Calculated properties

Formula  Space group  System  Method  Result
ordered CdSe₀.₅Te₀.₅  P4/nmm  [100] axis strained by +3%, remaining dimensions unchanged  r2SCAN meta-GGA  mean distance to the nearest neighbour 2.835 Å; shortest distance from Cd to its first shell of neighbours 2.759 Å; longest distance from Cd to its first shell of neighbours 3.230 Å
Ca2Au2AsSb  P3m1  +3% biaxial strain in the (0001) plane, other dimensions held  r2SCAN meta-GGA  mean distance to the nearest neighbour 2.895 Å; shortest distance from Sb to its first shell of neighbours 2.709 Å; longest distance from Sb to its first shell of neighbours 2.709 Å
Cd₂Pb₃Se₅  R-3m  in the unit cell of Pb₃Cd₂S₅  HSE06 hybrid DFT  mean distance to the nearest neighbour 2.845 Å; mean distance from the Se site to its 6 nearest neighbours 2.882 Å
PuNa₃O₄  Fmmm  biaxially strained by +3.6% in the (001) plane, cell otherwise fixed  DFT (PBEsol)  mean distance to the nearest neighbour 2.220 Å; shortest distance from Na to its first shell of neighbours 2.402 Å